According to RPBE on rescaled r2SCAN geometries, a freestanding 0.66 nm thick membrane with (100) surface orientation, made of cobalt monosilicide [P2₁3] (at 300 K, transport along the less conducting in-plane <100> axis, 12 atomic layers thick, two Co/Si surfaces each cut 0.87 Å above the adjacent Co/Si layer) (remark: not checked against measurements; functionals differ widely on its moments; very sensitive to the Fermi level) has a ballistic conductance divided by width (Gb/W) of 2.22 G₀/nm, a Sharvin conductance per unit cross section GSh/A of 0.257 ×10¹⁵ S/m², a ballistic conductance per unit area normalised by its bulk value of 3.41, a ratio of electrical conductivity to that of the bulk for a common constant relaxation time of 3.44 and a majority-spin ballistic conductance fraction G_maj/(G_maj + G_min) of 58 %.
At the optB88-vdW on rev-vdW-DF2 geometries level, an ordered monolayer of the thiol C11H24OS (R-SH → RS* + ½ H2, R = 11-hydroxyundecyl) on pristine TiN(100) (3.2 molecules per square nanometre, with 2 in the computational cell) (remark: not checked against measurements) shows a reaction energy per molecule relative to the uncoated surface and gas-phase molecules (negative = favorable) of -2.56 eV.
According to B2GP-PLYP-D3(BJ)//ωB97X-D3(BJ), the gas-phase ion-pair formation e⁻ + ZrMe → Zr⁺ + CH3⁻ + e⁻ (remark: not checked against measurements; a ground state's spin is unsure; spin-contaminated; an atom's spin-orbit lowering may be too small) has a thermochemical onset at 0 K of 9.07 eV.
According to transition-state theory on HSE06-D3(BJ)//r2SCAN+rVV10 with a ωB97M-V cluster correction, the etch step (*Ge)(*GeH)(*Si)SiH + HF(g) → (*Ge)(*GeH)SiHF + *SiH (HF breaking the Si-Si back bond) on Si₀.₅Ge₀.₅(100)-(2×1):H (one H per dimer atom) (Si site with initial bond lengths Si–H 1.49 Å, Si–Si 2.36 Å, Si–Ge 2.40 and 2.45 Å, cleavage of the 2.36 Å bond, 1.22 nm² surface cell) (remark: r2SCAN+rVV10 missed its lab check on barriers; one random arrangement of the alloy) has a log10 reaction rate (s⁻¹ per free site, from gas, 1 Torr, 25 °C) of -23.0, a log10 reaction rate (s⁻¹ per free site, from gas, 1 Torr, 250 °C) of -11.8, a log10 reaction rate (s⁻¹ per free site, from gas, 1 Torr, 600 °C) of -5.6, a log10 of the rate constant in s⁻¹ for passage from the adsorbed state through the TS at 25 °C of -16.8 and a log10 of the rate constant in s⁻¹ for passage from the adsorbed state through the TS at 250 °C of -4.4.
At the B2GP-PLYP-D3(BJ)//ωB97X-D3(BJ) level, the gas-phase ion-pair formation e⁻ + Hf(OiPr)4 → Hf(OiPr)3⁺ + OiPr⁻ + e⁻ (remark: not checked against measurements) shows a thermochemical onset at 0 K of 9.14 eV.
At the rev-vdW-DF2 level, Zr(NEtMe)4 adsorbed on Mo(110), with half a layer of O in threefold hollows (2×1) (intact molecule, surface coverage 0.55 nm^-2) (remark: at best metastable, as a reacted form is lower in r2SCAN+rVV10) shows a d_min(Zr_ads-O_surf) of 2.30 angstrom.
According to r2SCAN+rVV10, a freestanding (-111)-oriented monoclinic Hf₀.₅Zr₀.₅O₂ (P21/c) thin film with a thickness of 5 cation layers (layered Hf/Zr ordering, 4 adsorbed H₂O per face, 44 Å² surface cell) (remark: not checked against measurements; some molecules are loosely bound and turn easily; sensitive to the arrangement of H; the k-mesh can miss a band edge) has an electron affinity (E_vac − bulk EC), higher-E_vac face of 1.31 eV and a χ (bulk CBM, lower-E_vac side) of 1.28 eV.
At the DD-r2SCAN level, Sb on Al's site in α-Al2O3 [R-3c] (in its lowest form at each charge) (remark: not checked against measurements) shows a P_min (q = 0), lowest principal value of the elastic dipole tensor Pij (P > 0 for expansion) of 13.8 eV, an intermediate eigenvalue of the elastic dipole tensor in charge state 0 (positive for lattice expansion) of 29.3 eV and a highest principal component of the elastic dipole tensor, P_max (charge state 0, positive for expansion of the host) of 29.3 eV.
According to DFT-r2SCAN, heavily boron-doped 3C-SiC (F-43m, doping concentration 3.0×10²¹ cm⁻³, 6.25% C-site substitution) (neutral dopants arranged periodically, fixed undoped r2SCAN cell, without spin-orbit interaction) (remark: not checked against measurements) has a Fermi level position below the VBM in a rigid-band model of the undoped host with the same number of holes of 0.263 eV and a D(EF) for rigid bands of the pure host at matched hole density of 1.6e+22 per eV per cm³.
At the harmonic transition-state theory on r2SCAN+rVV10//rev-vdW-DF2 level, Ta(CH₃)₂Cl* → Ta(CH₃)₂* + Cl* on the Si-terminated TaSi₂(10-12) surface (remark: the same calculation in rev-vdW-DF2 missed its lab check on barriers; the surface itself rearranges) shows a log10 of the rate constant of the forward reaction in s⁻¹ at 200 °C of 5.3, a log10 of the rate constant of the forward reaction in s⁻¹ at 300 °C of 6.7 and a log10 of the rate constant of the forward reaction in s⁻¹ at 400 °C of 7.7.
At the ωB97X-D3(BJ) level, the gas-phase proton-transfer reaction MoO₂I₂ + HCl → MoO₂ClI + HI shows a reaction entropy ΔSr (298 K, 1 bar) of 8.5 J/(mol K) and a ΔZPE_rxn of -2.0 kJ mol⁻¹.
At the scalar-relativistic Hartree-Fock level, an isolated pair of neutral Ga and Ag atoms (lowest electronic state found, relative to the separate atoms) (remark: not checked against measurements) shows an energy relative to the separated atoms at R = 1.3 Å of 42.14 eV, an energy relative to the separated atoms at R = 1.4 Å of 26.85 eV, an energy relative to the separated atoms at R = 1.5 Å of 17.22 eV, an energy relative to the separated atoms at R = 1.6 Å of 11.09 eV, an energy relative to the separated atoms at R = 1.8 Å of 4.559 eV and an energy relative to the separated atoms at R = 2 Å of 1.710 eV.
At the rev-vdW-DF2//r2SCAN+rVV10 level, the reaction Sn* + TiF4(g) → [1 Ti in Sn's place]* + SnF4(g) at a top Sn atom (originally bonded to 5 O) on uncovered (110) surface of SnO₂ in the rutile structure (surface unit cell of 1.29 nm²) (remark: not checked against measurements; sensitive to the slab's thickness) shows a ΔE_rxn of the conversion of 1.65 eV.
At the LDA on r2SCAN+rVV10 geometries level, an isolated slab with 6 metal-atom layers built from bulk ferroelectric Pca21 ZrO₂ in the (001) orientation (polar c axis, 1×2 cell, 2 OH⁻ on the P+ face, 2 H⁺ on the P− face and 1 Ti_Zr per 53 Å², Ti in the P− surface cation layer) (remark: not checked against measurements) shows a dissolution energy of rutile TiO₂ with displaced host cations forming monoclinic ZrO₂ of -0.287 eV per Ti.
At the scalar-relativistic LDA level, an isolated system of one neutral copper atom and one neutral molybdenum atom (most stable electronic state found, E = 0 for the dissociated atoms) (remark: not checked against measurements) shows an energy relative to the separated atoms at R = 0.7 Å of 555.0 eV, an energy relative to the separated atoms at R = 0.8 Å of 316.9 eV, an energy relative to the separated atoms at R = 0.9 Å of 189.3 eV, an energy relative to the separated atoms at R = 1 Å of 116.1 eV, an energy relative to the separated atoms at R = 1.1 Å of 71.71 eV and an energy relative to the separated atoms at R = 1.2 Å of 44.26 eV.
At the r2SCAN with HSE06 band edges level, substitutional Ba on the Ga site in gallium(III) nitride (remark: this method missed its lab check on levels) shows a 0–0 transition energy for electron capture starting from charge state 0 of 2.02 eV, a reorganisation energy λ for electron capture by a centre of charge 0 of 0.60 eV, a mean phonon energy of the q → q − 1 electron-capture transition with q = 0 of 46 meV, a classical energy barrier to non-radiative electron capture by the defect in charge state 0 of 0.85 eV and an emission FWHM at 300 K for electron capture in charge state 0 of 0.46 eV.
According to HSE06-D3//r2SCAN+rVV10, OH adsorbed on the clean β-Si₃N₄(0001) surface (intact molecule, surface coverage 0.67 nm^-2) (remark: not checked against measurements; the surface is metastable, as it has a lower form) has a binding energy to the surface (negative if bound) of -4.30 eV.
At the PBEsol + transition-state theory with r2SCAN vibrations level, atomic Si adsorbed on the Y-terminated (010) facet of YSi (structure type CrB) (unreconstructed, termination with the lowest surface energy) (remark: the same calculation in r2SCAN missed its lab check on pure metals' adatoms; this ideal face wouldn't be stable in equilibrium) shows a log10 D_defect (cm²/s) at 300 °C, ∥ [001] of -13.4.
According to r2SCAN-D4//ωB97X-D3(BJ), the gas-phase ion-pair formation e⁻ + GaH3(SMe2) → GaH3⁻ + Me2S⁺ + e⁻ (remark: not checked against measurements) has a thermochemical onset at 0 K of 8.76 eV.
According to LAK on r2SCAN geometries, an O atom (bonded to 1 Ga and 3 Zn; 3.66 Å from the defect) at interstitial H (charge -1; as H on metal; nearest metals Zn at 1.6 Å, Zn at 1.6 Å, Zn at 2.6 Å, Zn at 2.8 Å and Zn at 3.5 Å) in a-Ga-Zn-O (cation ratio Ga:Zn = 1:2) (remark: such values missed their lab check; a learned potential made the glass; usually not the lowest form at this charge; includes a lasting rearrangement of the glass) has a ¹⁷O NMR quadrupolar coupling parameter C_Q of -1.74 MHz.
According to LAK on r2SCAN geometries, an In atom (bonded to 6 O; 3.84 Å from the defect) at an O vacancy holding one H (charge -1; as H on metal; the missing O was bonded to 2 In and 1 Ga; nearest metals In at 1.7 Å, In at 1.8 Å, In at 2.1 Å, In at 3.0 Å and In at 3.6 Å) in amorphous indium gallium zinc oxide with an atomic ratio of In:Ga:Zn = 4:1:1 (remark: such values missed their lab check, which had only other elements; a learned potential made the glass; it may ionize in a larger cell; metals trap two of the electrons, and in HSE06 such forms are almost never as stable as charge +1) has a ¹¹⁵In C_Q of -176 MHz.
According to HSE06+rVV10 on r2SCAN+rVV10 geometries, an isolated Au atom on suspended defect-free single-layer h-BN, strained 2% biaxially in tension (adsorbed state, 72-atom supercell of the sheet) has an E_HOMO vs. vacuum level on the side with the atom of -5.34 eV and a lowest unoccupied molecular orbital (LUMO) energy with respect to the vacuum on the atom's side of the sheet of -3.48 eV.
According to DFT-r2SCAN, an O atom (bonded to 2 In and 2 Ga; 3.15 Å from the defect) at an O vacancy holding two H (charge 0; as two H on metals; the missing O was bonded to 2 In, 1 Ga and 1 Zn; nearest metals Ga at 2.1 Å, In at 2.2 Å, Zn at 2.3 Å, In at 2.5 Å and Zn at 3.2 Å) in non-crystalline InGaZnO₄ (remark: not checked against measurements; a learned potential made the glass; with the core hole its sign may differ) has an initial-state O 1s core-level binding energy shift relative to the O average in the defect-free film of 0.39 eV and an initial-state O 1s core-level shift (CLS) from the same atom's binding energy in the pristine structure of 0.16 eV.
According to DFT (LDA), Y/Ta-codoped Hf₀.₅Zr₀.₅O₂ in the antipolar Pbca phase, 3.12 cation% Y and 3.12 cation% Ta (zero stress, one Hf₁₅Zr₁₅YTaO₆₄ special quasirandom structure (SQS)) (remark: not checked against measurements) has an energy difference from the polar Pca2_1 phase, E − E(Pca2_1) of -16.3 meV per formula unit.
According to r2SCAN-D4//ωB97X-D3(BJ), gaseous MoMe (name: methylmolybdenum) (remark: not checked against measurements) has an ionisation energy (vertical) of 7.58 eV, an IP_ad of 7.55 eV, a vertical electron affinity (VEA) of 0.33 eV, an electron affinity (adiabatic) of 0.36 eV and a VDE (anion) of 0.34 eV.
According to DLPNO-CCSD(T)/CBS//B3LYP-D4 plus ωB97M-V/SMD solvation, HF-induced Si–Si bond scission in the silicon model cluster Si(OH)₃–SiH₃ in the aqueous phase (3 additional explicit waters, etchant concentration 1 mol/L, associative mechanism, alternative to the lowest-energy path located) (remark: this method missed its lab check) has a largest free energy barrier at 25 °C measured from the reactants or any preceding minimum of 86.6 kJ mol⁻¹.
According to optB88-vdW//rev-vdW-DF2, CH₃CH₂CH₂* → CH₃CHCH₂* + H* on the Si-terminated NbSi₂(10-12) surface (remark: not checked against measurements) has a reaction energy for separately adsorbed reactants and products of 0.26 eV.
According to DFT-PBEsol, silicon atoms randomly occupying palladium lattice sites in dipalladium silicide [P-62m] (18% of Pd sites, equivalent to 12.2 per 100 total lattice sites) (remark: the lattice partly rebuilt itself on relaxing; a cell changed shape, which a film might not allow) has a g(EF), electronic density of states per atom at the Fermi level of 0.31 states/(eV atom).
According to PBE0-D3(BJ)//ωB97X-D3(BJ), dissociative ionization of gaseous AlH₃(CO) by electron impact to give AlH₃ + CO⁺ + 2 e⁻ (remark: not checked against measurements) has a thermochemical onset at 0 K of 14.50 eV.
At the ωB97X-D3(BJ) level, gaseous Ta(GeH3)Cl4⁺ (doublet, rearranged, cation of: tetrachloro(germyl)tantalum) shows a Ta–Ge distance of 3.987 angstrom and a minimum internuclear distance r_min(Ta–Cl) of 2.225 angstrom.
According to ωB97M-V//ωB97X-D3(BJ), gaseous AsOCl2 (name: dichlorooxoarsenic) (remark: not checked against measurements) has an IP_ad of 9.62 eV, a vertical electron affinity (VEA) of 3.63 eV, an electron affinity (adiabatic) of 4.25 eV and a VDE (anion) of 4.62 eV.
At the transition-state theory on optB88-vdW//r2SCAN+rVV10 level, the reaction HfCp(NMe2)3 → C11H22HfN3* + H* (by C-H scission; HfCp(NMe2)3 = (cyclopentadienyl)tris(dimethylamido)hafnium) at a full inhibitor layer of butanethiol (bound by BuSH → C4H9S* + ½ H2; 5.7 per nm²) on bare Ru(0001) (1.57 nm² cell, gas at 10 Pa) (remark: not checked against measurements; a surface atom is drawn up, over an unknown barrier; from a constrained structure, not a true saddle; the final products' energy is unknown; the inhibitors move aside, over an unknown barrier; with estimated vibrations) shows a log10 of the net rate per site in s⁻¹ at 150 °C, for this reaction in the absence of competing ones of -66.7, a log10 of the net rate per site in s⁻¹ at 250 °C, for this reaction in the absence of competing ones of -55.3 and a log10 of the net rate per site in s⁻¹ at 350 °C, for this reaction in the absence of competing ones of -47.5.